* Sn3GeO8 (space group #65): PBE+D3(BJ) computed widest gap near the Fermi level 0.489 eV, computed gap between filled and empty levels 0.489 eV
* rutile GeO2 (space group #136), neutral O-site vacancy, 48-atom cell: PBE computed widest gap near the Fermi level 1.861 eV, computed gap between filled and empty levels 1.861 eV [experimental value: undoped GeO2 (rutile, P42/mnm): band gap 4.68 eV]